Calculated properties

We ran DFT-PBEsol on RhFe3 (Pmmn) (remark: doubtful) and found that its N(E) within ~0.2 eV of EF is 1.175 states/eV per atom, its spin polarization P close to the Fermi level is 18.19 %, its Voigt–Reuss–Hill shear modulus is 133.4 GPa, its Young's modulus E in the Hill approximation is 321.6 GPa, its largest local spin magnetic moment μ_spin is 1.641 μB and its VRH Poisson's ratio is 0.205.
We ran v2-sregTM on the palladium platinum silicide PdPt2Si4 (R-3m) (biaxially strained by -2.4% in the (0001) plane) and found that its N(E) within ~0.2 eV of EF is 0.342 states/eV per atom.
When the strontium silicide Sr2Si3 (Cmcm) is calculated with DFT-PBEsol, the N(E) within ~0.2 eV of EF is 0.505 states/eV per atom.
We ran DFT (LDA) on purple gold (AuAl2) and found that its N(E) within ~0.2 eV of EF is 0.305 states/eV per atom and its Fermi velocity averaged over the Fermi surface is 10.89 10⁵ m/s.
When the Pt-Pd-Ga compound PtPd2Ga (P4/mmm) is calculated with DFT (LDA), the N(E) within ~0.2 eV of EF is 0.840 states/eV per atom and the Fermi velocity averaged over the Fermi surface is 3.430 10⁵ m/s.
We ran OFR2 on FeI4 (I-42m) and found that its N(E) within ~0.2 eV of EF is 0.818 states/eV per atom, its spin polarization P close to the Fermi level is 86.24 % and its largest local spin magnetic moment μ_spin is 3.308 μB.
When the Pt-Li compound Pt5Li (P4/mmm) (fixed Pt5Cu cell) is calculated with LDA (VWN), the N(E) within ~0.2 eV of EF is 1.385 states/eV per atom.
When the La-Co-Bi compound La4CoBi2 (I4/mmm) is calculated with DFT-PBEsol, the N(E) within ~0.2 eV of EF is 0.863 states/eV per atom, the Voigt–Reuss–Hill shear modulus is 25.93 GPa, the Young's modulus E in the Hill approximation is 67.30 GPa, the single-crystal elastic constant C11 is 93.36 GPa, the single-crystal elastic constant C12 is 33.77 GPa and the single-crystal elastic constant C13 is 36.19 GPa.
When the barium technetium selenide Ba2TcSe4 (I4/mmm) (+2.4% (100) biaxial strain, out-of-plane dimension fixed) is calculated with DFT-r2SCAN, the N(E) within ~0.2 eV of EF is 0.613 states/eV per atom, the energy relative to the unstrained structure is 11.06 meV atom⁻¹ and the mean in-plane normal stress in the tension-positive convention is 2.550 GPa.
We ran r²SCAN+SOC on the Sc-Ag-Al compound Sc5Ag4Al (P4/mmm) (+1.5% (100) biaxial strain, out-of-plane dimension fixed) and found that its N(E) within ~0.2 eV of EF is 0.667 states/eV per atom.
We ran HLE17 on the hafnium niobium phosphide HfNb2P (Cmcm) (biaxially strained by +3% in the (001) plane) and found that its N(E) within ~0.2 eV of EF is 0.477 states/eV per atom.
We ran revTPSS on the Ti-Rh compound Ti2Rh (I4/mmm) and found that its N(E) within ~0.2 eV of EF is 0.462 states/eV per atom and its Fermi velocity averaged over the Fermi surface is 4.140 10⁵ m/s.
When RePt3 (P63/mmc) is calculated with DFT-HSE06 (remark: doubtful), the N(E) within ~0.2 eV of EF is 0.559 states/eV per atom.
When the copper gold gallium selenide Cu2AuGaSe4 (I-42m) is calculated with DFT-PBEsol, the N(E) within ~0.2 eV of EF is 0.606 states/eV per atom.
We ran WC on Al4N3P (Amm2) and found that its N(E) within ~0.2 eV of EF is 0.059 states/eV per atom.
When the La-Cu-In compound La2Cu6In (P-3m1) is calculated with SCAN, the N(E) within ~0.2 eV of EF is 0.501 states/eV per atom.